Simulation summary

PBEsol ΔSCF on r²SCAN+rVV10 geometries predicts that a surface O atom (bonded to 3 Zr, and to Ti of the adsorbate; 0.4 Å below the adsorbate-free surface's top heavy atom) beside intact adsorbed Ti(NMe2)4 on bare monoclinic-phase ZrO2 (-111) substrate (surface coverage 0.75 nm⁻²) (remark: its lab check passed, but had no case like this) has a core-level O 1s binding energy (from the vacuum level of the adsorbate-free surface, calibrated to one measured line) of 535.07 eV and a core-level O 1s binding-energy shift (relative to the substrate's own line) of -0.27 eV.
PBEsol ΔSCF on r²SCAN+rVV10 geometries gives a surface O atom (bonded to H and Hf, and to Hf of the adsorbate; accepting an H bond from O, donating an H bond to O; 2.3 Å below the adsorbate-free surface's top heavy atom) beside the adsorbed product of the step O-H* + O-Hf(C5H5)(NMe2)2* → (O)2Hf(C5H5)(NMe2)* + HNMe2 (earlier: HfCp(NMe2)3 binds at O-H and loses NMe2 as HNMe2) on am-HfO2 with a surface OH concentration of 6.7 per nm² (surface coverage 0.84 nm⁻²) (remark: its lab check passed, but had no case like this; one small patch, and a learned potential made the glass; the product may have lower forms) a core-level O 1s binding energy (from the vacuum level of the adsorbate-free surface, calibrated to one measured line) of 536.01 eV and a core-level O 1s binding-energy shift (relative to the substrate's own line) of 1.50 eV.
r²SCAN ΔSCF on r²SCAN+rVV10 geometries gives an O atom (bonded to C and Si, and to Ti of the surface) of intact adsorbed SiMe3(OMe) on clean anatase TiO2(101) surface (surface coverage 0.86 nm⁻²) (remark: its lab check passed, but had no case like this) a core-level O 1s binding energy (from the vacuum level of the adsorbate-free surface, calibrated to one measured line) of 538.13 eV, a core-level O 1s binding-energy shift (relative to the substrate's own line) of 2.55 eV, an initial-state part of the O 1s shift (relative to the substrate's own line) of 0.92 eV and a final-state (screening) part of the O 1s shift (relative to the substrate's own line) of 1.63 eV.
r²SCAN ΔSCF on r²SCAN+rVV10 geometries predicts that an O atom (in C6H16O4V; bonded to H and V; accepting 2 H bonds from O, donating an H bond to O; one of 2 alike) of the adsorbed product of the step O-VO(OiPr)2* + H2O → O-V(OH)2(OiPr)2* (earlier: VO(OiPr)3 binds at O-H and loses OiPr as iPrOH) on low-cristobalite SiO2 (101) facet terminated by single silanols at 4.9/nm² (surface coverage 0.61 nm⁻²) (remark: its lab check passed, but had no case like this; the product may have lower forms) has a core-level O 1s binding energy (from the vacuum level of the adsorbate-free surface, calibrated to one measured line) of 537.18 eV, a core-level O 1s binding-energy shift (relative to the substrate's own line) of -0.79 eV, an initial-state part of the O 1s shift (relative to the substrate's own line) of 0.07 eV and a final-state (screening) part of the O 1s shift (relative to the substrate's own line) of -0.86 eV.
PBEsol ΔSCF on r²SCAN geometries predicts that an O atom (bonded to 1 Al at 1.84 Å and 3 W at 2.10 to 2.21 Å; 3.3 Å from the defect's centre; 1.3 Å outside the electrode's outer plane) at an O vacancy (1.4 Å outside the electrode's outer plane) in a stack of metal-insulator-metal stack (amorphous Al2O3, W(110) electrodes, O excess of 6.2 atoms/nm²) (remark: atoms' shifts narrowly missed their lab check; one small model of the interface; the stack has a lower, rebuilt form; the oxide's binding energies are probably too high) has a core-level O 1s binding energy (from the Fermi level, calibrated to one measured line) of 531.66 eV.
LAK ΔSCF on r²SCAN geometries predicts that an O atom (bonded to 3 Hf at 2.07 to 2.16 Å; 4.0 Å from the defect's centre; 4.4 Å into the monoclinic HfO2(010) from the electrode's outer plane) at C on O's site (1.4 Å outside the electrode's outer plane) in a stack of W(110)-electrode/monoclinic HfO2(010)/W(110)-electrode structure (remark: atoms' shifts narrowly missed their lab check; one small model of the interface; atoms move off their sites; the oxide's binding energies are probably too high) has a core-level O 1s binding energy (from the Fermi level, calibrated to one measured line) of 530.77 eV.
r²SCAN ΔSCF on r²SCAN+rVV10 geometries gives an O atom (in C4H12O4Ti; bonded to C and Ti, and to Si of the surface) of reacted Ti(OMe)4 (turned into C4H12ClO4Ti (with Cl from the slab, on Si)) on Si(100)-(2×1):Cl with Cl–Si–Si–Cl dimers (surface coverage 0.85 nm⁻²) (remark: its lab check passed, but had no case like this; other products may be lower) a core-level O 1s binding energy (from the vacuum level of the adsorbate-free surface, calibrated to one measured line) of 537.81 eV.
r²SCAN ΔSCF on r²SCAN+rVV10 geometries gives a surface O atom (bonded to 5 Al; 2.2 Å below the adsorbate-free surface's top heavy atom) beside the adsorbed product of the step CCTBA → CO* + C11H10Co2O5* (CCTBA dissociates at its Co-C bond) on bare alpha-Al2O3 (0001) (surface coverage 0.73 nm⁻²) (remark: its lab check passed, but had no case like this; the product may have lower forms) a core-level O 1s binding energy (from the vacuum level of the adsorbate-free surface, calibrated to one measured line) of 535.64 eV, a core-level O 1s binding-energy shift (relative to the substrate's own line) of 0.30 eV, an initial-state part of the O 1s shift (relative to the substrate's own line) of 0.45 eV and a final-state (screening) part of the O 1s shift (relative to the substrate's own line) of -0.15 eV.